Calculated properties

r²SCAN run on Si₃Ti₅ (space group P6₃/mcm), Al in solid solution, element-rich limits at μi = μi(pure element) or where a vacancy formation energy reaches zero, other compounds neglected (remark: not checked against measurements) finished: activation energy for interstitial diffusion at equilibrium under Ti-rich conditions, referenced to the most stable site = 3.96 eV, activation energy for interstitial diffusion at equilibrium under Si-rich conditions, referenced to the most stable site = 3.23 eV
GGA-PBEsol run on monoclinic (P21/c) Hf0.75Zr0.25O2 with La on 12.5% of the cation sites and compensating vacancies on 3.12% of the O sites, stress-free, one quasi-random Hf21Zr7La4O62 cell (remark: not checked against measurements) finished: computed Eg (counting any defect levels) = 3.61 eV
RPBE//r²SCAN+rVV10 run on Al(111) with 0.9 F per nm² on its terrace, etch step *AlF2 + *F → AlF3(g) (the Al is an adatom, and takes F from the terrace), 1.10 nm² cell (remark: not checked against measurements; no saddle was found) finished: overall barrier height with desorption, max(Ej − Ei) for state j after state i = 0.78 eV
r²SCAN with half a core hole run on a-InGaZnO₄ obtained at a quenching rate of 270 K ps⁻¹, O atom (neighbours Ga at 1.87 Å (which has 4 O), Ga at 2.09 Å (5 O), Zn at 2.15 Å (4 O), Zn at 2.29 Å (5 O), In at 2.32 Å (6 O)), 1 eV broadening applied, energies calibrated with the experimental ZnO peak, for defect-free quenched realization 4 after reorganising to a lower-energy structure (remark: such values missed their lab check; a learned potential made the glass) finished: photon energy at which the O K-edge absorption cross section first reaches 0.25 Mb = 532.32 eV, centre of gravity of the oxygen K-edge X-ray absorption spectrum over 528–548 eV = 538.81 eV, O K-edge XANES peak energy (peak 1 of 3) = 534.8 eV, O K-edge photoabsorption peak location (no. 2 of 3) = 538.5 eV, energy position of peak 3 of 3 in the O K-edge absorption spectrum = 540.7 eV
transition-state theory on rev-vdW-DF2//r²SCAN+rVV10 run on dimerized Si(100)-(2×1) with one terminal Si-F bond per dimer atom, etch step F2(g) → F (on a further Si) + F (on the site's neighbour Si and the site's own Sn), with the surface's Si-Sn (the named bond) parted (the first reaction of F2 near the Sn-Si back bond of (*Si)2SnF2; once the site has reacted with 1 F2; Sn in place of the reacting Si atom), 1.18 nm² surface cell (remark: r2SCAN+rVV10 missed its lab check on barriers; another bond may react more easily; the saddle may be that of another motion) finished: log10 of the forward rate per vacant site (s⁻¹) from the gas at a reactant partial pressure of 1 Torr and 25 °C = 4.2, log10 of the forward rate per vacant site (s⁻¹) from the gas at a reactant partial pressure of 1 Torr and 250 °C = 3.9, log10 of the forward rate per vacant site (s⁻¹) from the gas at a reactant partial pressure of 1 Torr and 600 °C = 3.9
r²SCAN+rVV10 run on unsupported 6-cation-layer HfO₂ (1̄11) slab cleaved from the monoclinic P21/c phase, bare, doped with 1 Al for Hf and 1 interstitial H per 44 Å² cell, dopants in the middle layers (remark: not checked against measurements; the k-mesh can miss a band edge) finished: surface ionization potential on the side where the vacuum level lies higher = 6.84 eV, IP (surface with the lower vacuum level) = 6.58 eV, electron affinity (EA) at the higher-vacuum-level face = 2.86 eV, EA (lower-vacuum-level face) = 2.60 eV, computed Eg (counting any surface states) = 3.98 eV
B2GP-PLYP-D3(BJ)//ωB97X-D3(BJ) run on the gas-phase dissociation Rh(CO)3(NO) → Rh(CO)3 + NO (remark: not checked against measurements) finished: energy required to break the bond at T = 0 K = 2.32 eV
RPBE//r²SCAN+rVV10 run on I/NiAl(110) with 4.3 I atoms nm⁻² adsorbed on the originally clean surface, removal of one surface atom as AlI3(g), 0.92 nm² surface cell (remark: not checked against measurements; an upper bound) finished: energy required for removal at the least strongly held site found, any ligands being taken from the surface = 2.70 eV
HSE06 on r²SCAN+rVV10 geometries run on polar orthorhombic (Pca21) ZrO2 with Lu on 6.25% of the cation sites and Nb on 6.25% of the cation sites, stress-free, one quasi-random Zr28Lu2Nb2O64 cell, uniform polarization reversal with oxygen crossing the cation planes, through Pbcm (remark: not checked against measurements) finished: energy barrier to polarisation reversal, ΔEb = 157.1 meV per formula unit
ωB97M-V/SMD//B3LYP-D4 run on intermediate in the aqueous cleavage of the Si-C bond of Si(OH)2-CH2 in the ring Si(OH)2CH2(SiH2CH2)2 (a cluster model of SiC or SiCO) by F⁻, 3 further explicit waters, etchant at 1 mol/L, associative path; at this point: adduct finished: WBI of the Si–C bond to the leaving group = 0.76, IAO charge on the central Si atom = 1.69 e, q_IAO(leaving C) = -1.10 e, new-bond Si–F Wiberg index = 0.37
r²SCAN-D4//ωB97X-D3(BJ) run on gas-phase dissociative ionization e⁻ + Ni(EtCp) → Ni + EtCp⁺ + 2 e⁻ (remark: not checked against measurements; an electronic state is unsure; a ground state's spin is unsure) finished: 0 K thermochemical threshold energy = 10.40 eV
ωB97X-D3(BJ) run on gas-phase reaction Ru(C2H5)Cp(CO)2 + HOSiH2OSiH2OH → Ru(OSiH2OSiH2OH)Cp(CO)2 + C2H6, second reactant: a molecular model of a pair of neighbouring silanols; surface modeled: silica finished: TS entropy at 298 K and 1 bar relative to separated reactants (singlet pathway, step 2 of 2) = -201.1 J/(mol K), vibrational zero-point term in H(TS) − H(separated reactants) for elementary step 2 of 2 along the singlet route = 1.1 kJ/mol
transition-state theory on ωB97M(2)//PBE0-D3(BJ) run on gas-phase reaction LaCp3 + H2O → LaCp2(OH) + CpH (remark: not checked against measurements; the saddle lies below the separated products; the barrier from the reactants' complex may be much higher) finished: log10 of the pseudo-first-order rate constant in s⁻¹ at 100 Pa of co-reactant and 200 °C = -1.1, log10 of the pseudo-first-order rate constant in s⁻¹ at 100 Pa of co-reactant and 300 °C = -0.3, log10 of the pseudo-first-order rate constant in s⁻¹ at 100 Pa of co-reactant and 400 °C = 0.2
harmonic transition-state theory on r²SCAN+rVV10//rev-vdW-DF2 run on reaction AlH2(Me-amd)* → AlH2* + Me-amd* on Al-terminated RuAl(100), Me-amd: N,N'-dimethylacetamidinate (remark: the same calculation in rev-vdW-DF2 missed its lab check on barriers; the saddle is mainly another motion than the bond's breaking) finished: log10(k1/s⁻¹), forward step, T = 200 °C = 5.9, log10(k1/s⁻¹), forward step, T = 300 °C = 7.1, log10(k1/s⁻¹), forward step, T = 400 °C = 7.9, log10 of the reverse rate constant in s⁻¹ at 300 °C, per site at unit coverages = 9.2, log10 γ at 300 °C, γ = reaction probability per gas-surface collision = 0.0
PBEsol (partly with r²SCAN force constants) + T-matrix run on cubic BAs (space group F-43m), Sn on B's site, charge +1 (remark: not checked against measurements; from a small supercell, whose images affect the defect strongly) finished: ν_res for phonon scattering = 2.8 THz
ωB97M-V//ωB97X-D3(BJ) run on gas-phase dissociative electron attachment e⁻ + HfCl3(OiPr) → HfCl3 + OiPr⁻ (remark: not checked against measurements) finished: 0 K thermochemical threshold energy = 3.74 eV
r²SCAN-D4/SMD//B3LYP-D4 with no outer waters run on aqueous conversion of [Cu(C2H2N3)(H2O)4]⁺ (square pyramidal, doublet, ligand bound by 1 ring N) to [Cu(C2H2N3)(H2O)5]⁺ (octahedral, doublet, ligand bound by 1 ring N), balanced by liquid water; ligand, in any protonation state: 1,2,3-triazole (remark: not checked against measurements) finished: ΔG°(25 °C) = 0.7 kJ/mol
ωB97M-V//ωB97X-D3(BJ) run on gaseous GaCl2I, name: dichloroiodogallium finished: I 5p contribution to the orbital from which the electron is removed in vertical ionisation = 93 %, Cl 3p contribution to the orbital from which the electron is removed in vertical ionisation = 5 %, r_rms of the orbital vacated on vertical ionisation = 1.6 Å
r²SCAN + spin-orbit coupling + Boltzmann transport with a constant mean free path run on YPt2Sn (space group P63/mmc), r2SCAN structure (remark: the same calculation in r2SCAN missed its lab check; so anisotropic that a polycrystal's value can lie far from the mean) finished: 295 K ordinary Hall coeff. (low field, B along a, − for electrons, + for holes) = 2.44 ×10⁻¹⁰ m³/C, weak-field ordinary Hall constant at 295 K for a c-axis field (positive if hole-like) = 5.05 ×10⁻¹⁰ m³/C, ordinary Hall effect (OHE) coefficient averaged over orientations at 295 K (weak field, negative for electrons) = 3.31 ×10⁻¹⁰ m³/C
B3LYP-D4/C-PCM run on third transition state in the aqueous cleavage of the Si-O bond of Si(OSiH3)(OH)2-OSiH3 (a cluster model of SiO2) by two HF, 3 further explicit waters, etchant at 1 mol/L, its parts already together, associative path; at this point: Si-O breaks finished: d(Si–O) for the bond to the leaving group = 2.232 Å, abs(ν_imag) = 128 1/cm
scalar-relativistic r²SCAN run on single gas-phase pair of neutral B and W atoms, lowest unrestricted SCF solution located finished: expectation value of the S² operator with the atoms 0.15 Å apart = 0.75, expectation value of the S² operator with the atoms 0.2 Å apart = 0.75, expectation value of the S² operator with the atoms 0.25 Å apart = 0.75, expectation value of the S² operator with the atoms 0.3 Å apart = 0.75, expectation value of the S² operator with the atoms 0.35 Å apart = 0.75, expectation value of the S² operator with the atoms 0.4 Å apart = 0.75
r²SCAN on HSE06 geometries run on monoclinic HfO2 (space group P21/c), interstitial Ni, charge -1, spin 1/2, about C1 symmetry, nucleus: O with 4 Hf at 2.10 to 2.26 Å and 1 Ni at 2.14 Å, 2.14 Å from the atom with the most spin (remark: this charge is never the stable one; in a test radical the isotropic part was over 25% off the all-electron value) finished: ¹⁷O A_iso = -63.3 MHz, axial component of the ¹⁷O hyperfine tensor, (A∥ − A_iso)/2 = -10.8 MHz
RPBE at r²SCAN's lattice run on alpha-Al2O3 (space group R-3c), Cl on O's site next to interstitial H, charge 0, C1 symmetry, local vibrational mode: the 2nd highest of 3, a bend or wag of H across its bonds to Al and Al finished: harmonic wavenumber for a supercell of 80 lattice sites with single-k-point sampling = 1296 1/cm
GGA-PBEsol run on Mo (space group Im3̄m), interstitial sulfur atom (Sᵢ) (remark: not checked against measurements; may not be converged with the cell's size) finished: formation energy relative to the most stable S site = 2.77 eV